{"compound": "KAgBr2(10-10) slab", "space_group": "P-3m1", "system": "14.7 Å thick", "method": "HSE06@PBE", "electron affinity [eV]": 3.07}
{"compound": "CsI(110) slab", "space_group": "Fm-3m", "system": "8.1 Å thick", "method": "DFT-PBEsol", "electron affinity [eV]": 1.68, "measured": "CsI (Pm-3m): electron affinity 0.1 eV"}